DFT results

r²SCAN+rVV10 gives (cyclopentadienyl)tris(dimethylamido)hafnium adsorbed on a full inhibitor layer of thiophene (bound by thiophene → C4H4S*; 2.7 per nm²), less one molecule per cell, on bare W(110) (1.48 nm² cell) a shortest distance from the molecule's H to the surface's W of 2.33 Å, a height of the precursor's Hf above the undisturbed layer's top heavy atom of 3.2 Å and a net Bader charge of the adsorbed molecule of -0.03 e.